Crystal  Case  Functional  Remark  Q_Bader of C (ground state) [e]  Bader atomic charge q(C) in the core-hole final state, hole charge counted [e]  Increase in the adsorbate's Bader electron population with the core hole (an overestimate of the charge transfer)  Difference between the highest and lowest initial-state C 1s shifts of like atoms [eV]
Mo(110), with half a layer of O in threefold hollows (2×1)  C atom (in C5O5W; bonded to O and W; one of 5 alike) of reacted W(CO)6 (split into C5O5W (on Mo and O) and CO (on Mo)), coverage 0.89 per nm²  r2SCAN on r2SCAN+rVV10 geometries  other products may be lower  0.93  0.28  0.86  0.56